DFT results

Compound, System, Theory, Distance between the Al-Ru neighbours that the load stretches most (at 0% strain) [Å], "Maximum void radius under 0% tensile strain, atomic radii not subtracted [angstrom]"
"CsCl-type RuAl, Σ3 (111)[11̄0] symmetric tilt GB", "tensile test normal to the boundary, 0 K, zero in-plane strain, 28-site bicrystal, min. width 4.2 Å, GB separation 12 Å, 450 eV cutoff, strain defined on the clean bicrystal length", r²SCAN, 2.61, 2.1